Computed values

Q: What does optPBE-vdW give for InAl4N2P3 (R3m) (+1% biaxial strain in the (0001) plane)?
A: The strain energy Es is 2.063 meV atom⁻¹ and the average in-plane stress (σxx + σyy)/2 (tensile > 0) is 1.908 GPa.

Task: estimate the LDA result for ZrTeSe4 (C2/m, #12).
Answer: V/N 25.5 A^3/atom

Task: estimate the r2SCAN result for Cr4FeIr4 (Imm2) (remark: doubtful: the average over energy may be far from the value at the Fermi level itself, and can even change the other way).
Answer: near-Fermi-level density of states (DOS, window half-width ≈ 0.2 eV) 1.116 states/eV per atom

Task: estimate the MACE-MPA-0 (machine-learned potential) result for HfVMo2N2 (Amm2, #38).
Answer: V/N 12.7 A^3/atom

Q: What does HSE06+BSE give for MoSbF6 (R-3, #148)?
A: The binding energy E_bind of the lowest momentum-direct exciton is 3.346 eV and the lowest optically allowed excitonic transition energy is 2.968 eV.

Q: What does r2SCAN give for K3NbO4 (I-42m)?
A: The Voigt–Reuss–Hill shear modulus is 10.19 GPa, the Young's modulus (Voigt–Reuss–Hill average) is 27.93 GPa, the elastic stiffness constant C11 is 47.31 GPa, the elastic stiffness constant C12 is 29.19 GPa and the elastic stiffness constant C13 is 31.68 GPa.

Q: What does LDA give for C18H12CuS12 (P-1, #2)?
A: The E_form is 0.05 eV atom⁻¹.

Q: What does PBEsol give for vacancy-ordered double perovskite Rb2PtCl6 (Fm-3m) (+1% biaxial strain in the (001) plane, other dimensions held) (remark: doubtful)?
A: The direction-averaged hole mass mh (harmonic mean) is 2.636 m0.

Q: What does MACE-MPA-0 (machine-learned potential) give for MnCu4ZnAlGa (P4/mmm)?
A: The V/N is 13.2 A^3/atom.

Task: estimate the PET-OMat-S (machine-learned potential) result for Fe2AlSe2 (I4/mmm, #139).
Answer: E_form 0.01 eV atom⁻¹

Task: estimate the r2SCAN+D3(BJ) result for In7GaSe4S4 (P3m1) (-3% biaxial strain in the (0001) plane).
Answer: strain perpendicular to the (0001) plane 1.899 %

Q: What does PBEsol give for Hf2S2TeSe (Imm2, #44)?
A: The E_form is -1.30 eV atom⁻¹.

Task: estimate the v2-sregTM result for PtCoNi (P3m1, #156).
Answer: net magnetization 0.94 μB per atom

Task: estimate the SOGGA11 result for Cu6Hf2TaAs6 (P-31m, #162) (remark: doubtful: it includes the strain energy of another functional's geometry).
Answer: E_form -0.46 eV atom⁻¹

Q: What does MACE-MPA-0 (machine-learned potential) give for Ba4PBiSe (I4mm)?
A: The E_form is -0.99 eV atom⁻¹.

Task: estimate the MS-PBEl result for Ba2SnSTe2Se (Immm, #71).
Answer: calculated E_gap 0.00 eV

Q: What does MACE-MPA-0 (machine-learned potential) give for MgLi2GeS4 (I-42m) (on the lattice of MgLi2SnS4)?
A: The elastic stiffness constant C44 is 22.54 GPa, the VRH Poisson's ratio is 0.227, the longitudinal wave velocity of the polycrystalline aggregate is 4.959 km s⁻¹, the polycrystalline shear wave velocity is 2.947 km s⁻¹ and the elastic Debye temperature θD is 344.0 K.

Q: What does PET-OMat-S (machine-learned potential) give for CaRuC (P4/nmm, #129) (P = 4.5 GPa)?
A: The V/N is 17.4 A^3/atom.

Task: estimate the PBEsol result for InMnOSe (P4/nmm, #129).
Answer: near-Fermi-level density of states (DOS, window half-width ≈ 0.2 eV) 0.540 states/eV per atom, near-EF spin polarization 41.62 % and max. atomic spin moment ms 3.531 μ_B

Task: estimate the r2SCAN result for Al5NAs2Sb2 (Cm).
Answer: minimum first-shell coordination distance d_min of Sb 2.571 angstrom and longest center-to-vertex distance in the Sb coordination polyhedron 2.659 angstrom

Q: What does PBEsol give for CsYCl2Br2 (R3m, #160)?
A: The calculated E_gap is 4.01 eV.

Q: What does r2SCAN give for LaB4C4 (P-6m2, #187)?
A: The V/N is 13.0 A^3/atom.

Task: estimate the r2SCAN result for Ni2ZnSi2 (C2/m).
Answer: V/N 13.6 A^3/atom

Task: estimate the HSE06 result for NaYIn2I6 (R3, #146).
Answer: calculated minimum direct band gap 3.580 eV and direction-averaged hole mass mh (harmonic mean) 1.592 m0